r²SCAN+rVV10 run on orthorhombic InAsO3 [Pnma] finished: volume = 12.4 Å³/atom
r²SCAN+rVV10 run on Hg5SeS4 [P3m1], (11-22) surface finished: surface energy = 0.36 J/m2
DFT (r2SCAN) run on cubic Zr6ScN8 [Fm-3m], dilute Ga impurity finished: heat of solution of Ga = 0.64 eV, heat of solution of Ga at saturation = 0.98 eV, change of volume by one atom of Ga = -2.5 Å³
r²SCAN+rVV10 run on (10-10) rhombohedral WTa6 surface [R-3] finished: surface energy = 3.22 J/m2
RPBE run on (001) orthorhombic IrBa2O5 surface [Pnma] finished: adsorption energy of O by RPBE = 2.70 eV, adsorption energy of Cl by RPBE = -0.05 eV, adsorption energy of O less that of Cl by RPBE = 2.76 eV
DFT (r2SCAN) run on orthorhombic SnSr [Cmcm] finished: shear modulus = 24 GPa, Young's modulus = 58 GPa
an optimally tuned hybrid with spin-orbit coupling run on orthorhombic Ti3Y2O9 [Pnma] finished: calculated band gap = 4.16 eV
DFT (r2SCAN) run on ScAl3N4 [Cm], interstitial B (remark: with the framework broken) finished: binding energy of one added B atom = -4.05 eV